Relaxed structures from a DFT study of an N vacancy near the interface of Si3N4 on the polar faces of Al0.25Ga0.75N

They can include metastable forms and reference structures, such as a clean host or a free molecule. Learned potentials proposed many of the starting structures, and made any amorphous part.

A periodic cell (Al40Ga110H42N291Si100, net moment 1 μB), relaxed in HSE06:
583
Lattice="11.0371 11.4701 0 -11.9201 11.4701 0 -0.3003 -0.2072 23.7841" pbc="T T T"
H -4.187 10.309 0.02
H 7.327 10.332 0.022
N 0.037 6.629 0.534
N -1.723 12.669 0.471
N 9.755 12.667 0.482
N -0.406 18.1 0.533
N -2.307 4.406 0.68
N -2.748 15.876 0.673
N 0.749 3.519 0.837
N 2.12 8.898 0.844
N -0.918 9.679 0.827
N -7.178 11.073 0.769
N 4.306 11.075 0.769
N -4.931 13.445 0.797
N 6.55 13.449 0.805
N -8.093 14.18 0.83
N 3.389 14.184 0.832
N 0.308 14.991 0.834
N -5.836 16.493 0.759
N 5.645 16.495 0.767
N -1.361 21.148 0.837
N -3.176 7.369 0.921
N -6.239 8.04 0.918
N 5.239 8.04 0.909
N -3.619 18.84 0.917
N 1.674 20.369 0.86
N 3.095 5.803 0.961
N -4.01 10.417 1.006
N 7.477 10.423 1.014
N -10.291 11.878 0.973
N 1.194 11.884 0.958
N 2.653 17.276 0.969
Ga -3.179 13.964 1.239
Ga 8.302 13.964 1.248
Ga -1.341 7.855 1.333
Al -2.23 10.966 1.317
Al 9.257 10.965 1.342
Ga -1.784 19.325 1.335
Al 0.401 1.676 1.364
Ga -0.529 4.869 1.395
Ga -3.647 5.57 1.444
Al 4.759 6.266 1.448
Ga 1.784 7.049 1.374
Al 0.836 10.188 1.423
Ga -5.386 11.74 1.421
Ga 6.097 11.742 1.425
Ga -8.562 12.359 1.437
Ga 2.921 12.362 1.434
Al -0.037 13.147 1.354
Ga -6.237 14.656 1.392
Ga 5.244 14.659 1.399
Ga -0.971 16.34 1.391
Ga -4.091 17.038 1.433
Ga 1.34 18.518 1.381
Al 0.387 21.654 1.445
Ga 2.576 4.091 1.457
Ga -4.494 8.627 1.546
Ga 6.983 8.633 1.536
Ga -7.583 9.327 1.499
Ga 3.898 9.329 1.493
Ga 2.135 15.562 1.459
Al 4.318 17.736 1.457
N -2.254 10.933 3.234
N -3.132 13.978 3.248
N 0.352 1.752 3.28
N -0.518 4.843 3.309
N -1.379 7.837 3.293
N 0.859 10.074 3.33
N 9.234 10.919 3.262
N -0.085 13.224 3.271
N 8.352 13.975 3.26
N -6.267 14.782 3.35
N -0.961 16.312 3.305
N -1.828 19.299 3.294
N 2.57 4.05 3.404
N -3.655 5.542 3.368
N 4.821 6.325 3.368
N 1.729 7.11 3.37
N 6.94 8.613 3.444
N -7.587 9.317 3.424
N 3.893 9.32 3.418
N -5.398 11.669 3.369
N 6.086 11.67 3.373
N -8.434 12.417 3.385
N 3.052 12.423 3.382
N 5.219 14.788 3.359
N 2.13 15.521 3.407
N -4.103 17.003 3.354
N 4.38 17.796 3.378
N 1.281 18.579 3.379
N 0.4 21.535 3.355
N -4.533 8.609 3.453
Al 3.036 5.825 3.916
Ga -0.934 9.643 3.93
Ga -10.242 11.91 3.925
Ga 1.245 11.915 3.914
Ga -1.824 12.707 3.938
Ga -4.927 13.477 3.922
Ga 6.556 13.478 3.93
Ga -2.722 15.749 3.942
Al 2.594 17.297 3.922
Ga 0.799 3.516 3.968
Ga -2.278 4.279 3.953
Ga -0.036 6.604 3.992
Ga -3.15 7.337 3.979
Al -6.267 8.076 4.016
Al 5.21 8.075 4.008
Al 2.136 8.851 3.996
Ga -4.028 10.43 3.969
Ga 7.453 10.429 3.976
Ga -7.138 11.139 4.037
Ga 4.345 11.14 4.035
Ga 9.656 12.7 3.957
Ga -8.024 14.218 3.986
Ga 3.46 14.223 3.989
Ga 0.357 14.988 3.965
Al -5.841 16.516 3.963
Al 5.644 16.523 3.977
Ga -0.488 18.074 3.998
Ga -3.604 18.8 3.956
Al 1.692 20.32 4.006
Ga -1.384 21.082 3.979
N 2.993 5.838 5.844
N -5.832 16.495 5.846
N 0.771 3.536 5.923
N -2.228 4.29 5.904
N -0.033 6.554 5.942
N -3.144 7.354 5.915
N -6.288 8.126 5.895
N 5.183 8.124 5.887
N -9.316 8.849 5.905
N 2.163 8.85 5.898
N -0.943 9.646 5.881
N -4.056 10.45 5.92
N 7.429 10.447 5.928
N -10.237 11.916 5.897
N 1.254 11.928 5.889
N -1.822 12.69 5.891
N 9.658 12.672 5.911
N -4.936 13.421 5.896
N 6.548 13.422 5.904
N -8.035 14.211 5.927
N 3.453 14.219 5.931
N 0.33 15.011 5.921
N -2.672 15.758 5.892
N 5.663 16.51 5.862
N 2.55 17.314 5.851
N -0.484 18.017 5.948
N -3.631 18.8 5.88
N -7.113 11.125 5.987
N 4.372 11.126 5.987
N -1.402 21.039 5.958
Ga -2.713 2.485 6.518
Ga 2.566 4.047 6.521
Al -0.498 4.797 6.525
Ga -3.606 5.551 6.499
Ga 4.768 6.313 6.506
Al 1.72 7.091 6.488
Ga -1.366 7.87 6.533
Ga -4.504 8.639 6.505
Ga 6.966 8.637 6.488
Al -7.586 9.361 6.528
Al 3.894 9.362 6.521
Ga 0.832 10.144 6.546
Ga -2.268 10.911 6.541
Al -5.373 11.678 6.53
Al 6.112 11.676 6.536
Ga -3.161 13.958 6.506
Ga -6.261 14.716 6.528
Ga 5.228 14.724 6.534
Ga 2.125 15.521 6.519
Al -0.943 16.264 6.524
Ga -4.068 16.999 6.477
Ga 4.327 17.788 6.516
Al 1.269 18.566 6.486
Ga 0.385 1.73 6.567
Ga -10.656 10.13 6.57
Ga 9.22 10.885 6.575
Ga -8.475 12.426 6.566
Ga 3.014 12.432 6.563
Ga -0.056 13.204 6.554
Ga -1.879 19.241 6.634
N -0.488 4.792 8.421
N -3.653 5.55 8.435
N 1.728 7.097 8.379
N -4.531 8.623 8.449
N 6.977 8.617 8.434
N -7.551 9.329 8.417
N 3.936 9.326 8.411
N -5.377 11.684 8.434
N 6.113 11.676 8.441
N -3.158 13.963 8.447
N -0.932 16.287 8.42
N -4.111 16.984 8.411
N 1.258 18.59 8.377
N 0.424 1.708 8.538
N -2.714 2.492 8.46
N 2.613 4.012 8.482
N -6.663 6.316 8.476
N 4.829 6.314 8.466
N -1.372 7.91 8.474
N -10.587 10.234 8.529
N 0.851 10.192 8.518
N -2.262 10.911 8.492
N 9.25 10.884 8.526
N -8.481 12.484 8.527
N 2.989 12.47 8.525
N -0.021 13.178 8.525
N -6.289 14.749 8.485
N 5.193 14.751 8.492
N 2.168 15.483 8.48
Ga -3.554 18.794 8.912
Ga -2.279 4.306 9.031
Ga -0.037 6.604 9.025
Ga -3.163 7.357 9.016
Al -6.255 8.09 9.03
Al 5.241 8.083 9.019
Ga -2.721 15.772 9.013
Al -5.822 16.495 9.044
Ga -0.529 18.149 9
Ga -1.38 1.228 9.123
Ga 0.845 3.523 9.134
Al -5.376 5.033 9.051
Ga 3.024 5.819 9.087
Ga -9.323 8.876 9.12
Ga 2.162 8.858 9.106
Ga -4.047 10.406 9.083
Ga 7.456 10.401 9.097
Ga -7.162 11.136 9.064
Ga 4.322 11.132 9.063
Ga -1.828 12.702 9.104
Ga -4.937 13.468 9.087
Ga 6.545 13.464 9.094
Al -8.016 14.236 9.103
Al 3.457 14.231 9.101
Ga 0.401 14.999 9.127
Ga 2.563 17.293 9.088
Ga -0.914 9.692 9.189
Al 1.281 11.926 9.164
Al -10.179 11.952 9.181
Ga -1.275 21.178 9.306
N -3.527 18.868 10.841
N -5.353 5.004 10.945
N -0.014 6.646 10.948
N -3.133 7.383 10.924
N -6.264 8.088 10.917
N 5.228 8.087 10.905
N -2.718 15.782 10.936
N -5.778 16.481 10.935
N -0.471 18.132 10.925
N -2.282 4.32 10.954
N 2.973 5.85 11.034
N -4.042 10.412 11.046
N 4.273 11.049 11.004
N -7.205 11.054 11.005
N -1.847 12.765 11.047
N 3.46 14.241 11.001
N -8.004 14.252 11.003
N 2.516 17.323 11.034
N -1.406 1.314 11.062
N 0.826 3.509 11.13
N -9.298 8.826 11.088
N 2.186 8.809 11.073
N 7.448 10.419 11.058
N -10.21 11.948 11.105
N 1.25 11.926 11.086
N -4.876 13.454 11.058
N 6.598 13.454 11.064
N 0.379 14.975 11.121
N -0.916 9.756 11.208
N -1.335 21.299 11.329
Ga -0.509 4.871 11.527
Ga 7.009 8.592 11.53
Ga -0.951 16.348 11.505
Ga -4.034 17.106 11.542
Al -2.692 2.589 11.581
Ga -3.619 5.624 11.582
Ga -6.699 6.276 11.556
Ga 4.793 6.274 11.551
Ga -1.378 7.902 11.603
Ga -4.492 8.597 11.565
Al -7.545 9.272 11.603
Al 3.938 9.264 11.592
Ga -5.446 11.64 11.59
Ga 6.031 11.638 11.594
Al -0.084 13.184 11.639
Al -3.128 14.05 11.568
Ga -6.236 14.711 11.629
Ga 5.227 14.702 11.627
Ga -1.803 19.419 11.591
Al 0.361 1.722 11.655
Al 1.674 7.077 11.673
Ga 3.039 12.439 11.701
Ga -8.423 12.456 11.706
Al 1.223 18.561 11.664
Ga 2.61 4.068 11.781
Ga -2.342 11.028 11.752
Ga 9.135 11.06 11.806
Ga 2.161 15.535 11.779
Ga 0.949 10.12 11.861
Ga -10.509 10.152 11.916
H 0.242 1.525 13.233
H -0.198 12.986 13.218
H -8.16 12.614 13.293
H 3.27 12.596 13.285
N -2.54 2.953 13.389
N 5.013 6.103 13.449
N 6.985 8.265 13.421
N -5.82 11.49 13.422
N 5.658 11.506 13.428
N -2.97 14.416 13.373
N -1.115 16.674 13.435
N -0.682 5.203 13.454
N -3.402 5.772 13.497
N -6.47 6.106 13.453
N 1.39 7.161 13.545
N -1.49 7.816 13.495
N -4.5 8.278 13.451
N 4.059 8.69 13.544
N -3.832 17.242 13.461
N 0.945 18.64 13.539
N -1.933 19.282 13.484
N -7.418 8.688 13.556
N 2.951 4.284 13.659
N -6.343 14.616 13.729
N 5.128 14.615 13.731
N 2.507 15.755 13.656
N -9.88 9.845 13.835
N 1.574 9.837 13.812
N -2.897 11.478 13.805
N 8.577 11.493 13.827
H -0.018 4.538 13.878
Si -2.326 4.572 13.932
H -7.211 9.621 13.947
H 4.266 9.621 13.937
H 6.098 14.87 13.944
Si -2.76 16.039 13.907
H -0.451 16.009 13.855
Si -3.085 7.413 14.007
Si -5.99 7.615 14.041
Si 5.492 7.615 14.026
H -5.374 14.868 13.952
Si -3.524 18.879 13.993
Si -0.216 6.844 14.114
Si -0.66 18.315 14.105
Si -7.368 16.125 14.213
Si 4.106 16.127 14.214
H 0.451 2.658 14.306
Si 2.383 8.351 14.308
H 0.01 14.125 14.298
Si 1.946 19.819 14.316
H -2.159 10.986 14.357
H 9.317 10.998 14.375
Si -6.316 12.823 14.443
Si -4.521 11.199 14.488
Si 6.953 11.211 14.497
Si 5.164 12.833 14.456
Si -3.078 13.201 14.56
Si 8.396 13.212 14.579
N 0.557 3.397 15.01
N 0.113 14.866 15.001
Si 2.176 3.912 15.125
Si -10.574 10.611 15.123
Si 0.899 10.608 15.109
N -4.658 12.866 15.142
Si 1.731 15.38 15.121
N 6.816 12.874 15.16
N -10.391 12.283 15.385
N 1.085 12.28 15.38
N -0.805 10.657 15.53
N -1.242 22.129 15.534
N -2.271 4.323 15.599
N -2.713 15.798 15.576
N 5.688 7.664 15.739
N -3.017 7.859 15.714
N -8.549 14.221 15.707
N 2.927 14.219 15.705
N -3.462 19.325 15.703
N -1.376 1.847 15.773
N -5.791 7.659 15.753
N -4.891 10.186 15.787
N 6.587 10.186 15.785
N -7.259 11.95 15.768
N 4.217 11.951 15.769
N -1.819 13.315 15.761
N -0.388 6.793 15.867
N -7.219 16.313 15.946
N 4.254 16.313 15.947
N -0.832 18.263 15.858
Si -0.858 3.467 16.027
N -8.672 8.047 16.007
N 2.808 8.053 15.999
Si -1.305 14.937 16.014
Si -0.095 0.816 16.139
Si -0.539 12.284 16.134
Si -8.892 12.66 16.144
Si 2.582 12.659 16.143
H -2.436 5.112 16.208
H -2.879 16.587 16.184
N 1.945 5.261 16.254
Si -4.446 8.595 16.289
Si 7.033 8.595 16.284
N 1.499 16.728 16.251
Si -1.675 7.586 16.748
Si -7.107 7.935 16.746
Si 4.373 7.937 16.737
N 1.282 10.025 16.747
Si -2.12 19.056 16.74
N -10.196 10.027 16.758
Si -6.211 10.873 16.774
Si 5.266 10.874 16.775
Si -7.386 14.822 16.841
Si 4.087 14.823 16.841
H -5.51 13.531 16.923
H 5.967 13.534 16.927
Si 0.489 5.757 17.006
Si 0.043 17.226 17
Si 3.438 5.402 17.054
Si -0.368 10.204 17.148
Si 2.991 16.873 17.055
Si -0.81 21.675 17.153
Si -8.97 9.163 17.448
Si 2.508 9.165 17.442
N -7.238 9.582 17.375
N 4.241 9.582 17.373
N -0.41 4.221 17.47
N -0.861 15.69 17.459
N -6.233 13.836 17.579
N 5.241 13.838 17.581
H -4.669 6.055 17.695
H -5.114 17.526 17.692
N -1.182 8.919 17.788
N -9.327 12.836 17.788
N 2.147 12.835 17.787
N -1.628 20.389 17.784
N -0.147 0.32 17.862
N -2.078 6.436 17.943
N 4.054 6.712 17.946
N -0.589 11.789 17.857
N -2.522 17.906 17.936
N -4.401 8.775 18.005
N 7.077 8.775 18
N -5.08 11.598 18.032
N 6.397 11.598 18.031
N 3.608 18.179 17.952
N 3.495 4.014 18.06
N 3.049 15.484 18.059
H -9.885 12.099 18.19
H 1.587 12.099 18.189
N 0.601 6.753 18.44
N 0.158 18.222 18.435
H -3.178 13.617 18.522
H 8.3 13.621 18.533
Si -3.549 5.998 18.65
Si -3.992 17.468 18.645
Si -4.115 10.367 18.73
Si 7.363 10.367 18.727
Si -9.246 14.209 18.797
Si 2.231 14.208 18.796
Si -1.417 3.897 18.907
Si -1.862 15.366 18.899
N -1.828 2.216 18.98
Si -6.019 12.757 19.008
Si 5.458 12.758 19.009
N -2.272 13.685 18.975
N -3.124 4.436 19.201
Si -0.912 6.519 19.228
N -9.37 8.847 19.184
N 2.109 8.85 19.182
N -3.568 15.905 19.195
Si -1.356 17.988 19.222
Si -1.117 0.689 19.277
Si -1.558 12.16 19.274
N -2.505 10.678 19.352
N 8.972 10.678 19.351
Si -1.373 9.303 19.487
Si -1.817 20.771 19.484
Si -4.98 8.13 19.567
Si 6.498 8.13 19.563
Si 4.27 6.285 19.668
Si 3.828 17.755 19.671
N 1.301 3.036 19.827
Si 1.6 7.271 19.786
N -6.942 11.41 19.81
N 4.536 11.412 19.81
N 0.858 14.506 19.825
Si 1.157 18.739 19.784
N -0.547 4.985 19.934
N -0.991 16.453 19.927
N -8.106 13.768 19.978
N 3.373 13.77 19.979
N -6.5 16.381 20.028
N 4.978 16.382 20.029
N 2.561 5.867 20.124
N -3.983 6.866 20.099
N -6.587 7.931 20.119
N 4.892 7.931 20.117
N 2.117 17.335 20.124
N -4.426 18.336 20.095
N -1.585 7.78 20.171
N -4.841 9.758 20.169
N 6.637 9.758 20.166
N -5.525 13.961 20.223
N 5.954 13.961 20.225
N -2.028 19.248 20.166
Si -4.376 4.062 20.295
Si -4.818 15.531 20.291
N -0.027 9.893 20.436
Si -9.763 10.066 20.421
Si 1.717 10.068 20.42
N -9.784 11.792 20.357
N 1.696 11.794 20.357
N -0.471 21.363 20.432
Si 1.124 4.663 20.469
Si 0.681 16.133 20.466
Si 4.781 9.745 20.649
Si -7.028 14.842 20.612
Si 4.451 14.843 20.614
Si -6.697 9.745 20.65
Si -8.151 12.206 20.652
Si 3.328 12.208 20.653
Si 1.126 1.602 20.905
Si 0.685 13.074 20.904
H -0.828 22.175 20.949
N -0.492 0.937 21
H -0.384 10.706 20.952
N -0.933 12.408 20.996
Si -2.79 7.377 21.32
H 0.146 8.223 21.35
Si -3.232 18.845 21.316
H -0.298 19.693 21.346
N 0.693 7.364 21.4
N 0.249 18.834 21.398
N -8.341 9.891 21.516
N 3.139 9.893 21.516
Si -4.22 10.093 21.768
Si 7.258 10.091 21.766
N -4.134 4.325 22.035
N -3.548 11.746 22.02
N 7.932 11.744 22.023
N -4.576 15.796 22.03
N 0.77 4.827 22.183
N -1.938 6.029 22.213
N -3.284 8.743 22.177
N 8.195 8.741 22.174
N 0.327 16.299 22.18
N -2.379 17.5 22.21
N -5.95 10.151 22.253
N 5.53 10.151 22.252
H -4.352 12.294 22.34
H 7.127 12.294 22.338
N -7.856 12.411 22.331
N 3.624 12.413 22.331
N -7.417 15.114 22.267
N 4.064 15.116 22.269
Si -1.669 1.251 22.382
N 1.663 2.295 22.396
N -1.374 3.031 22.387
H -6.013 6.141 22.397
H 5.461 6.14 22.392
Si -2.11 12.723 22.375
N 1.224 13.768 22.393
N -1.814 14.503 22.381
Si -0.172 6.237 22.493
Si -0.614 17.709 22.491
Si -2.525 4.404 22.691
Si -2.965 15.874 22.685
Si -7.431 10.828 22.803
Si 4.051 10.83 22.802
Si -6.161 16.219 22.789
Si 5.319 16.22 22.795
Si 0.365 3.347 22.897
Si -8.503 13.881 22.894
Si 2.977 13.884 22.895
Si -0.076 14.819 22.894
H 1.887 8.679 23.608
H -1.266 9.453 23.589
H 1.434 20.156 23.624
H -1.705 20.931 23.6
H -3.53 7.324 23.695
H -6.51 7.883 23.683
H 4.967 7.884 23.674
H -3.969 18.797 23.691
